Calculated properties

GdNiAs (P-6m2) was studied in r2SCAN, where its largest atomic moment equals 7.12 μB, its magnetisation equals 1.51 T, its size of the spin polarisation at Fermi level equals 26 % and its lead of parallel spins over the best other order equals 33 meV per magnetic atom.
Within r2SCAN, orthorhombic Lu2NiPdAl4 (Amm2) (non-spin-polarized) is found to have a density of 7.39 g/cm³, a cohesive energy of 4.72 eV/atom and a states at Fermi level of 0.381 per eV per atom.
Within r2SCAN, tetragonal Mg3Hf2Pd3 (P4mm) is found to have a volume of 18 Å³/atom.
When Ir2Si (Pnma) is measured, the density is 17.066 g/cm³ (X-ray). orthorhombic Ir2Si (Pnma) was studied in r2SCAN, where its density equals 16.98 g/cm³, its energy above competing phases equals 75 meV/atom, its cohesive energy equals 6.80 eV/atom and its states at Fermi level equals 0.45 per eV per atom.